Q: What does DFT (r2SCAN) give for RbKSrCr₂O₈ [R3m]?
A: The heat of formation is -2.34 eV per atom.

Task: estimate the DFT (LDA) result for B2 PdAl [Pm3̄m].
Answer: near-Fermi-level density of states (DOS, window half-width ≈ 0.4 eV) 0.334 states/eV per atom

Q: What does PET-MAD-S 1.6+D3(BJ) (machine-learned potential) give for RaGa₂Br₆ [R3]?
A: The heat of formation is -1.53 eV per atom.

Task: estimate the HISS result for a two-dimensional (2D) nanosheet of CrMnSe₄ [P2/m] (1 layer).
Answer: WF 6.39 eV

Task: estimate the HISS result for a (0 0 1)-oriented surface of Pd₈AuZn₂ [C2/m] (11.8 Å film).
Answer: near-Fermi-level density of states (DOS, window half-width ≈ 0.2 eV) 0.391 states/eV per atom

Task: estimate the HISS result for a two-dimensional (2D) nanosheet of ScTeI [Pmmn] (1 layer).
Answer: calculated band gap 1.92 eV

Q: What does DFT (r2SCAN) give for Nb2Pd9Bi [P4/mmm]?
A: The unit-cell edge length a is 3.975 Å and the unit-cell edge length c is 12.20 Å.

Task: estimate the hybrid DFT (HSE06) result for a (0 0 1)-oriented surface of Sr₂Ag [C2/m] (15.0 Å film) (remark: doubtful: it includes the strain energy of another functional's geometry).
Answer: surface energy σ 0.44 J/m²